Calculated properties

Q: What does SOGGA give for an ultrathin sheet of MnTa2S6 (C2/m, monoclinic) (1L nanosheet)?
A: The work function φ is 5.38 eV.

Task: estimate the DFT (LDA) result for a (110)-oriented ZrCuGa surface (F-43m, cubic) (12.5 Å thick film).
Answer: work function φ 4.14 eV

Task: estimate the DFT-PBEsol result for a film, in (010) orientation, of PdNi2P (slab thickness of about 8 Å, indexed in the ordered cell, Pd atoms nearest the surface replaced with Li).
Answer: work function φ 3.56 eV

Q: What does SOGGA give for a (110)-oriented B2 VRu surface (12.6 Å thick film)?
A: The work function φ is 4.65 eV.

Task: estimate the DFT-r2SCAN result for the (100) surface of Nb5Sn (Cmmm) (6.9 Å film).
Answer: work function φ 4.65 eV

Q: What does rev-vdW-DF2 give for a (110)-oriented Nb5Cu surface (P4/mmm, tetragonal) (9.3 Å thick film)?
A: The work function φ is 4.72 eV.

Task: estimate the DFT-HSE06 result for a film, in (010) orientation, of Ca2Ga3Al (slab thickness of about 9 Å, indexed in the ordered cell, Al atoms nearest the surface replaced with In).
Answer: work function φ 3.86 eV

Q: What does r2SCAN+SOC give for a (001)-oriented marcasite-type platinum dibismuthide surface (10.4 Å thick film)?
A: The work function φ is 4.43 eV.

Q: What does r2SCAN+rVV10 give for a (100)-oriented chromium diphosphide surface (C2/m, monoclinic) (10.6 Å thick film)?
A: The work function φ is 4.73 eV.

Q: What does rVV10 give for a (110)-oriented SrMgLaIn surface (P4mm, tetragonal) (13.9 Å thick film)?
A: The work function φ is 3.38 eV.

Task: estimate the DFT-HSE06 result for a (110)-oriented Ti2NbC2N surface (I4mm, tetragonal) (13.0 Å thick film).
Answer: work function φ 3.49 eV

Task: estimate the DFT-PBEsol result for a (10-10)-oriented Y3Pd2Ga3Ge surface (P-62m, hexagonal) (12.7 Å thick film).
Answer: work function φ 3.28 eV

Q: What does DFT-PBEsol give for the (11-20) surface of YAuSi (P-6m2) (8.5 Å film)?
A: The work function φ is 3.99 eV.

Task: estimate the HISS result for a film, in (001) orientation, of MgTaGe (slab thickness of about 14 Å, indexed in the ordered cell, Mg atoms nearest the surface replaced with Cd).
Answer: work function φ 4.54 eV

Task: estimate the DFT-PBEsol result for a (010)-oriented NbVC surface (C2/m, monoclinic) (6.0 Å thick film).
Answer: work function φ 3.48 eV

Q: What does DFT-PBEsol give for a (11-20)-oriented Mo4GaGeC2 surface (P-6m2, hexagonal) (4.6 Å thick film)?
A: The work function φ is 4.17 eV.

Q: What does HSE06+D3(BJ) give for a sheet of HfTaSnSe6 (Cm) (1 layer) (remark: doubtful)?
A: The work function φ is 5.32 eV.

Q: What does DFT-PBEsol give for a (100)-oriented SrLaGe4 surface (I-4m2, tetragonal) (11.2 Å thick film)?
A: The work function φ is 3.34 eV.

Q: What does DFT (LDA) give for the (10-10) surface of Nb2Ru (P-3m1) (11.7 Å film)?
A: The work function φ is 4.18 eV.

Q: What does TM give for a (0001)-oriented WNi3 surface (P63/mmc, hexagonal) (6.3 Å thick film)?
A: The work function φ is 5.17 eV.

Q: What does DFT-r2SCAN give for a (100)-oriented Pt8Al surface (I4/mmm, tetragonal) (4.1 Å thick film)?
A: The work function φ is 5.20 eV.

Q: What does DFT-PBEsol give for the (11-20) surface of Ti2V2C3N (R-3m) (4.4 Å film)?
A: The work function φ is 4.08 eV.

Q: What does DFT-r2SCAN give for the (100) surface of LaPdAuGe2 (P4/nmm) (8.8 Å film)?
A: The work function φ is 4.06 eV.

Task: estimate the DFT-PBEsol result for a (10-10)-oriented TaFeB surface (P-62m, hexagonal) (15.3 Å thick film).
Answer: work function φ 3.92 eV

Q: What does DFT-PBEsol give for a (11-20)-oriented CsReCl6 surface (R-3, rhombohedral) (14.0 Å thick film)?
A: The work function φ is 5.98 eV.

Q: What does DFT-HSE06 give for a (010)-oriented Sc6Sb3AsSe2 surface (C2/m, monoclinic) (5.9 Å thick film)?
A: The work function φ is 3.76 eV.

Q: What does DFT-HSE06 give for the (110) surface of Sr5AgZn4 (P4/mmm) (8.1 Å film)?
A: The work function φ is 2.66 eV.

Q: What does DFT-HSE06 give for a (100)-oriented SrNi2Ga2 surface (P4/nmm, tetragonal) (6.3 Å thick film)?
A: The work function φ is 3.44 eV.

Q: What does GAM give for a (11-20)-oriented TiTaZnC surface (R3m, rhombohedral) (6.1 Å thick film)?
A: The work function φ is 3.22 eV.

Task: estimate the DFT-PBEsol result for a (111)-oriented Sc6Sn2N surface (Fm-3m, cubic) (5.1 Å thick film).
Answer: work function φ 3.83 eV

Task: estimate the DFT-r2SCAN result for a (001)-oriented ScHfNi surface (Pnma, orthorhombic) (15.3 Å thick film).
Answer: work function φ 3.01 eV

Task: estimate the HISS result for a film, in (100) orientation, of La2NBi (thickness of about 7 Å, with substitution of the outermost La by In).
Answer: work function φ 3.72 eV